First-principles data

Within RPBE on rescaled r2SCAN geometries (VASP), helium interstitial at an intrinsic-type stacking fault with (111) fault plane in cubic Ag (#225) (relative to its lowest site in the bulk) (remark: not checked against measurements) is found to have an E_site at d = 0.0 Å from the fault center (next to 6 Ag) of -0.035 eV.

Ta_Al at the (111) CTB in cubic Al₃Sc (#221) (a mirror twin, relative to its site in the bulk) was studied in PBEsol on rescaled r2SCAN geometries (VASP) (remark: not checked against measurements), where its site energy at 0.0 Å from the fault center with 8 Al and 4 Sc neighbors equals -0.024 eV and its site energy at 2.3 Å from the fault center with 8 Al and 4 Sc neighbors equals -0.072 eV.

Within LDA on rescaled PBEsol geometries, the Co impurity on the (100) surface of cubic Cu (#225) (unreconstructed, with the step along [011], on the vicinal (9 -1 1) surface with terraces 11.4 Å wide, one Co per 7.6 Å of step, relative to Co in place of a top-layer Cu atom in the terrace's middle) (remark: not checked against measurements) is found to have an E_site (solute replacing Cu at the step edge) of 0.07 eV, a site energy E_site of an impurity substituting for an outermost-layer Cu atom at the bottom of the step of -0.28 eV, an E_site (solute adatom attached to the step, μ_Cu = E_bulk per atom) of 0.54 eV and an energy of the terrace adatom site, with the extra Cu atom at its bulk chemical potential of 1.11 eV.

Within HSE06 on r2SCAN geometries (VASP), lithium interstitial at an intrinsic-type stacking fault with (111) fault plane in cubic AlP (#216) (charge +1, relative to its lowest site in the bulk on the polar fault's lower-energy side) (remark: not checked against measurements; uncertain by about 0.005 eV from the potential step across the fault) is found to have a site energy at 1.7 Å from the fault center toward the cation face, next to 3 P and 3 Al of 0.096 eV and an E_site (5.1 Å from the fault midplane toward the cation face, neighbors: 4 P) of 0.000 eV.

Within r2SCAN (VASP), interstitial Li at the antiphase boundary on (110) in GaP (F-43m) (after sliding sideways from the ideal structure, charge +1, relative to its lowest site in the bulk) (remark: not checked against measurements) is found to have a site energy at 0.9 Å from the fault center with 5 Ga and 5 P neighbors of 0.150 eV, a site energy at 1.1 Å from the fault center with 3 P and 1 Ga neighbors of 0.139 eV, a site energy at 1.9 Å from the fault center with 3 P and 3 Ga neighbors of 0.721 eV, a site energy at 2.9 Å from the fault center with 4 Ga and 6 P neighbors of 0.168 eV, an E_site at d = 2.9 Å from the fault center (next to 4 P) of 0.116 eV and an E_site at d = 4.8 Å from the fault center (next to 4 P) of -0.012 eV.

Si-site S at the (111) ISF in cubic SiC (#216) (charge 0, relative to its site in the bulk) was studied in HSE06 on r2SCAN geometries (VASP) (remark: not checked against measurements; a lower structure may be missing), where its site energy at 0.3 Å from the fault center toward the cation face (hexagonal stacking) equals 0.001 eV, its relative defect energy ΔE at a hexagonal (h) site 2.2 Å from the fault mid-plane towards the anion-polar face equals 0.093 eV and its E_site (cubic stacking, 4.7 Å from the fault midplane toward the anion face) equals 0.016 eV.